DFT results

When AlH2(Me-amd) adsorbed on Al/Cu-terminated η2-CuAl(001) (axes b < c < a) (Me-amd: N,N'-dimethylacetamidinate) is calculated with detailed balance with unit sticking on r²SCAN+rVV10//rev-vdW-DF2 (remark: the same calculation in rev-vdW-DF2 missed its lab check on binding energies), the log10 of the desorption rate constant in s⁻¹ at 200 °C is -5.6, the log10 of the desorption rate constant in s⁻¹ at 300 °C is -0.9 and the log10 of the desorption rate constant in s⁻¹ at 400 °C is 2.3.
We ran HSE06 on r²SCAN+rVV10 geometries on tetragonal P42/nmc HfO$_{2}$ in which N replaces 3.12% and H replaces 3.12% of the anions (variable-cell relaxation to zero stress, Hf$_{32}$O$_{60}$N$_{2}$H$_{2}$ supercell) (remark: not checked against measurements) and found that its calculated energy gap (counting any defect levels) is 5.34 eV.
We ran r²SCAN+rVV10//rev-vdW-DF2 on the CCF$_{2}$ adsorbate on Rh(100) (remark: the same calculation in rev-vdW-DF2 missed its lab check) and found that its energy of formation from CH$_{4}$(g), HF(g) and H$_{2}$(g) is 2.99 eV.
When the F interstitial (F$_\text{i}$) in wurtzite gallium nitride (P6$_{3}$mc) (charge state +1) is calculated with r²SCAN (remark: rough, as an atom is too loosely held to be harmonic; its structure depends on the supercell's size), the bond-stretching force constant k between F and its nearest N neighbor is 11.9 eV/Å², the bond-stretching force constant k between F and its nearest Ga neighbor is 7.0 eV/Å², the F–Ga stretching force constant for the 2nd to 3rd nearest Ga atoms is 2.5 eV/Å² and the F–N stretching force constant for the 2nd to 3rd nearest N atoms is 3.2 eV/Å².
We ran ωB97X-D3(BJ) on gaseous NbF5(py) (name: pentafluoro(pyridine)niobium) and found that its net atomic charge of niobium in the Hirshfeld scheme is 1.02 e, its lowest Hirshfeld (stockholder) charge at any one fluorine centre is -0.27 e, its highest q$_{Hirshfeld}$ among the F atoms is -0.23 e and its Hirshfeld charge on the pyridine ligand is 0.27 e.
When the reaction Ru(dmbd)(CO)3 → Ru(dmbd)(CO)2* + CO (neutral ligand's displacement; dmbd = 2,3-dimethylbutadiene) on m-HfO$_{2}$($\bar{1}$11) surface with mixed hydroxylation, 2.3 bridging and 2.3 terminal OH per nm² (in-plane supercell area 1.31 nm²) is calculated with r²SCAN+rVV10 (remark: not checked against measurements), the ΔE$_{ads}$ before reaction (negative if bound) is -1.12 eV, the E(separated products) − E(separated reactants) is 0.22 eV, the reaction energy ΔE, separated reactants → separated products, at the most favorable site found is 0.14 eV, the reaction energy to the adsorbed product state, referenced to the separated reactants, before desorption is -0.05 eV and the energy cost of desorbing the gaseous product from the surface is 0.26 eV.
We ran rev-vdW-DF2 on the reaction Ni(CH2CHCH2)(Cp)* → Ni(CH2CHCH2)* + (Cp)* on Ni/Si-terminated NiSi(111) precovered with 2.6 H per nm² (slab cell with a surface area of 1.16 nm²) (remark: the barrier may be too high, as the path starts above the reactants' lowest state; the layer rearranges into a higher form than its reference, and a lower one may exist; DFT didn't follow the whole path) and found that its Ni–C distance in the transition state, breaking bond is 2.12 Å, its rigid-slab imaginary frequency at the first-order saddle point, given as a positive number is 94 cm^-1, its net Bader charge of the adsorbate at the transition state is -0.66 e and its ΔE$_{ZPE}$‡ for the forward reaction is -0.04 eV.
When a Si–Si defect pair (Si$_\text{Al}$–Si$_\text{Al}$) in zincblende aluminum arsenide (charge 0, atom: Si with 4 As at 2.34 to 2.41 Å, part of the defect) is calculated with HSE06 ΔSCF on r²SCAN geometries (remark: such values missed their lab check; one k-point can split like atoms by about 0.3 eV; the frozen core may make Si's shifts 10 to 20% too large), the Si 2p XPS chemical shift vs. Si on the Al site (q = +1) is -0.53 eV.